Simulation summary

## monoclinic hafnium oxide, Si–W complex (Si_Hf–W_Hf), spin magnetic moments of 1 and 0 μB in charge states +3 and +2, respectively
HISS results
remark: the same atoms are lower as another defect; such values missed their lab check
emission width at 0 K (electron capture at charge +3): 0.58 eV

## amorphous ternary oxide containing gallium and zinc in a mole ratio of 5 to 1, O atom (neighbours Ga at 1.83 Å (which has 4 O), Ga at 1.88 Å (4 O), Ga at 1.99 Å (6 O); 2.36 Å from the defect) at interstitial H (charge -1; as H on metal; nearest metals Zn at 1.6 Å, Ga at 1.7 Å, Ga at 3.0 Å, Ga at 3.1 Å and Ga at 3.6 Å)
LAK ΔSCF on r²SCAN geometries results
remark: not checked against measurements; a learned potential made the glass; usually not the lowest form at this charge; without the cell's charged background, about 0.2 eV higher per unit of positive charge
core-level O 1s binding-energy shift (relative to its element's mean in the defect-free film): -0.44 eV

## hydroxylated wurtzite ZnO(0001), with 5.6 bridging OH per nm², C atom (bonded to 3 H and Si; one of 2 alike) of intact adsorbed SiMe2(NMe2)2, coverage 0.92 per nm²
r²SCAN ΔSCF on r²SCAN+rVV10 geometries results
remark: its lab check passed, but had no case like this; the slab has an unscreened polarization field; the slab's own field lowers the top's lines by roughly 0.2 eV against the substrate's; a bond of the surface opens
core-level C 1s binding energy (from the vacuum level of the adsorbate-free surface, calibrated to one measured line): 286.94 eV

## hydrogenated amorphous silicon, with 10% H (modelled as H12Si108), reaction Si-H + H2S → Si-SH + H2 of one molecule with one Si-H bond, at one 1.5 Å bond picked for a low transition state, with the attacked Si bonded to 1 H and 3 Si, and the leaving H to 1 Si
r²SCAN+rVV10 results
remark: barely checked against measurements; a learned potential made the glass; other bonds change too; probably about 0.2 eV too low, to judge by coupled cluster on molecules; the highest of 3 saddles; includes the molecule's move from another atom, where it may react more easily; a higher saddle may lie on the way; the gap nearly closes, so one determinant may be unreliable
activation barrier (from the molecule's lowest state beside the bond): 1.13 eV

## amorphous SiO2 surface with 4.1 OH groups per nm², band of the O-H stretch of hydrogen-bonded OH bonded to Si (the highest in wavenumber of 3 such; one mode per cell) at the reacting site after the step O-H* + SiMe3(OMe) → O-SiMe2(OMe)* + CH4, A_cell = 1.5 nm²
rev-vdW-DF2 results
remark: such values missed their lab check in r2SCAN+rVV10; one small patch, and a learned potential made the glass; the product may have lower forms
harmonic wavenumber: 3318 cm-1

## Si(110) surface capped with one H per outermost atom and then modified by adding HF at an areal density of 1.6 nm⁻², recoil ejection of SiHF2 from the surface, recoil: 4.869 eV to whole SiHF2, direction: outward normal, surface attachment: 1 Si-Si bond, depth of group's Si below highest atom: 0.91 Å, cell: 1.25 nm², temperature: 0 K, one trajectory
r²SCAN molecular dynamics results
greatest force pulling the SiHF2 back: 2.14 eV/Å
rise of the SiHF2 at the greatest force: 0.790 Å
angle of its flight from the normal (as the SiHF2 comes clear): 14 degrees
kinetic energy of its lateral motion (as the SiHF2 comes clear): 0.01 eV
kinetic energy of its rotation and vibration (as the SiHF2 comes clear): 0.05 eV
kinetic energy of the slab (as the SiHF2 comes clear): 0.64 eV

## lone Au adatom on 1.5% biaxially compressed Cu(110)
DFT-PBEsol results
remark: the same calculation in r2SCAN+rVV10 missed its lab check on metal adatoms
adsorption energy from the free atom (negative if bound): -3.880 eV

## bilayer of α-In2Se3-type Ga2S3 (fourfold side down) sliding from AbBcA BaAcB to AbBcA CbBaC stacking, stacking notation starts at the bottom, capitals mark anions
optB86b-vdW results
remark: not checked against measurements; this method probably binds layers somewhat too strongly
interlayer binding energy (in AbBcA BaAcB stacking): 19.86 meV/Å²

## amorphous In-Ga-Zn oxide (In:Ga:Zn = 4:2:3), H atom (neighbours Ga at 1.59 Å (which has 3 O); nearest O at 2.50 and 2.60 Å) at an O vacancy with one H 3.5 Å away (charge 0; as H on metal; the missing O was bonded to 1 In, 1 Ga and 2 Zn; the metals nearest to the vacant site are In at 1.7 Å, In at 2.2 Å, In at 2.3 Å, Zn at 2.9 Å and Ga at 3.4 Å)
HSE06 on r²SCAN geometries results
remark: a learned potential made the glass; this form is never the stable one in HSE06
net s spin on the atom (in its PAW sphere): 0.002 electrons

## amorphous ternary oxide containing indium and zinc in a mole ratio of 2 to 1, Zn atom (neighbours O at 1.97, 2.00, 2.08, 2.12 and 2.19 Å; nearest metal Zn at 2.91 Å), pristine, quenched model 5
r²SCAN ΔSCF results
remark: not checked against measurements; a learned potential made the glass
core-level Zn 2p binding-energy shift (relative to its element's mean in the defect-free film): 0.15 eV

## reaction C2H5* + O* → C2H4* + OH* on the Rh(100) surface
r²SCAN+rVV10//rev-vdW-DF2 results
remark: not checked against measurements
reaction energy (each species adsorbed separately): -0.45 eV

## hexagonal lanthanum oxide (P-3m1), Mn substituting for La, charge +2, spin 1, about C3v symmetry, nucleus: La with 7 O at 2.32 to 2.85 Å, 3.43 Å from the atom with the most spin, mean of 3 alike
DD-PBE0 on HSE06 geometries results
remark: hardly checked against measurements for such a metal; the isotropic part lacks core polarization
isotropic ¹³⁹La hyperfine coupling a: 19.3 MHz
axial ¹³⁹La hyperfine coupling b (A∥ = a + 2b): 2.52 MHz

## Si2N2O (disilicon dinitride oxide), O primary knock-on atom (PKA), sinoite lattice with c < b < a, 2-fold Si-coordinated site, cell size 200 atoms, temperature 0 K, [-0.15 1 0.99] knock-on, 64° off the vector to a bonded neighbour, O atom 3.3 Å ahead with a lateral offset of 0.7 Å, one simulation with 15.7 eV transferred to the struck atom
HSE06 on r²SCAN geometries results
remark: not checked against measurements
potential energy over the perfect crystal's (at the trajectory's highest frame): 13.75 eV

## acetylacetone (enol) adsorbed on bare monoclinic ZrO2(001), coverage 0.93 per nm², intact
ωB97M-V//r²SCAN+rVV10 results
remark: the surface is metastable, as it has a lower form; at best metastable, as a reacted form is lower in r2SCAN+rVV10; a bond of the surface opens
adsorption energy (negative if bound): -3.17 eV

## Al (aluminum) (Fm-3m), S_i migration
r²SCAN + harmonic transition-state theory results
remark: not checked against measurements; the barrier differs much at the rougher settings that chose the path; most of the impurity would be trapped at vacancies, so a measured diffusivity would be lower
log10 of the diffusivity in m²/s (100 °C): -12.3
log10 of the diffusivity in m²/s (400 °C): -9.6
log10 of the diffusivity in m²/s (800 °C): -8.4
activation energy of diffusion (Arrhenius slope at 400 °C): 0.44 eV
log10 of the diffusion prefactor D0 in m²/s (400 °C): -6.3

## diamond (Fd-3m) with Ga on 0.781% of the C sites (1.4×10²¹ cm⁻³), periodic array of neutral dopants, at the undoped r2SCAN lattice, no spin-orbit coupling
DFT-r2SCAN results
remark: not checked against measurements; its carriers are neither clearly free nor bound; the valence band edge is ill-defined
shift on doping of the lowest level into which the valence band edge splits (minority spin): -0.499 eV
spectral weight of the lowest level into which the valence band edge splits (minority spin): 47 %
shift on doping of the second-lowest level into which the valence band edge splits (minority spin): 0.596 eV
spectral weight of the second-lowest level into which the valence band edge splits (minority spin): 50 %

## La,Gd-codoped t-Hf0.5Zr0.5O2 (P42/nmc) with 3.12% La and 3.12% Gd on the cation sublattice and 1.56% of O sites vacant for charge compensation, 0 GPa, Hf15Zr15LaGdO63 quasirandom supercell, single configuration
HSE06 on r²SCAN+rVV10 geometries results
remark: not checked against measurements; the tetragonal cell is distorted, and is tetragonal only on average; 4f levels left out
highest filled level relative to the polar Pca21 phase's (aligned at the anions): -0.04 eV
lowest empty level relative to the polar Pca21 phase's (aligned at the anions): 0.62 eV

## amorphous Al2O3 with a surface OH density of 7.2 nm⁻², C atom (bonded to 2 C and Si) of intact adsorbed SiPh(OMe)3, areal coverage of 0.45 per square nanometer
r²SCAN+rVV10 results
remark: one small patch, and a learned potential made the glass; the surface is metastable, as it has a lower form
bond length C-C: 1.40 Å
bond length C-Si: 1.84 Å
height above the adsorbate-free surface's top heavy atom: 1.3 Å

## zinc-blende ZnTe, H interstitial, charge state -1, free-carrier scattering neglected, defect concentration 1 × 10²⁰ cm⁻³
HSE06 (partly with r²SCAN force constants) + T-matrix and Boltzmann transport results
remark: the same calculation in r2SCAN missed its lab check on dopants that give free carriers; the defect's scattering is probably a little low; rough, as an atom is too loosely held to be harmonic
reduction of the lattice thermal conductivity at 300 K: 62 %
added thermal resistivity at 300 K: 91 m K/kW

## conversion of aqueous [Y(HSO4)(H2O)8]²⁺ to [Y(SO4)(H2O)7]⁺ and H⁺ accompanied by loss of one H2O, ligand, in any protonation state: sulfate
r²SCAN-D4/SMD//B3LYP-D4 with 12 explicit outer waters results
remark: the same calculation in ωB97M-V/SMD missed its lab check; the method's mean absolute error on like measurements is 2.6 log units
pKa at 25 °C: -5.8

## clean Mo(110), O atom (bonded to C and Si, and to Mo of the surface; one of 2 alike) of intact adsorbed SiPh(OMe)3, areal coverage of 0.65 per square nanometer
r²SCAN on r²SCAN+rVV10 geometries results
Bader charge of O (ground state): -1.40 e
Bader charge of O (with the core hole, counting its charge): -0.84 e
adsorbate's gain of Bader electrons with the core hole (which overstates the charge transfer): 0.49

## wurtzite GaN (P63mc), F on N's site next to Mn on Ga's site, charge +1, spin 5/2, about Cs symmetry, nucleus: Ga with 4 N at 1.92 to 1.96 Å, 3.08 Å from the atom with the most spin, mean of 2 alike
r²SCAN on HSE06 geometries results
net spin on the atom (in its Voronoi cell): 0.009 electrons

## Pca2₁ HfO2 with 12.5% Ti on the cation sites, Hf28Ti4O64 SQS supercell, one configuration, matched to the polar phase's (001) plane at +2% biaxial strain, own lowest-energy orientation
r²SCAN+rVV10 results
effective coordination number of Ti: 5.6
mean bond length of Ti: 1.991 Å
effective coordination number of Hf: 6.5
mean bond length of Hf: 2.128 Å
effective coordination number of O: 3.2
mean bond length of O: 2.107 Å

## NbP (niobium phosphide) (I41md), unsupported 1.09-nm-thick nanosheet with (112) faces, made, 10 atomic layers thick, inequivalent surfaces, Nb-terminated top covered by an ordered hydrogen overlayer at 3.4 atoms nm⁻²
DFT-r2SCAN results
remark: magnetic here, unlike the bulk, perhaps spuriously
relaxed interlayer spacing (layers 1 and 2 from the top): 0.097 Å
relaxed interlayer spacing (layers 2 and 3 from the top): 1.928 Å
relaxed interlayer spacing (layers 3 and 4 from the top): 0.402 Å